When Gd3RhZn2 in P4/mmm is calculated with PBEsol+U, the calculated energy band gap is 0.00 eV.
When TaVCu6Zn4 in I4/mmm (at 10 GPa) is calculated with DFT (PBEsol) (remark: without LO-TO splitting), the highest-frequency Γ mode without LO–TO splitting is 307 cm^-1.
When NaInS2 in C2 is calculated with DFT (PBEsol), the frequency of the lowest Γ-point optical mode (negative values denote imaginary frequencies) is 49.76 cm^-1, the one-third of the trace of the high-frequency dielectric tensor is 5.440 and the n_avg (long-wavelength limit, mean over directions) is 2.333.
When BaAu2P4 in Fddd is calculated with HSE06 hybrid DFT (remark: without LO-TO splitting), the highest-frequency Γ mode without LO–TO splitting is 470 cm^-1.